Computed values

Crystal; System; Theory; Remark; d_min(N_ads-Ni_surf) [angstrom]; Largest change in d(N–H) from the free to the adsorbed molecule [angstrom]
clean NiO(100) with adsorbed NH2; adsorbed as the whole molecule, 0.73 per square nanometre; r2SCAN+rVV10; no Hubbard U; 1.85; -0.011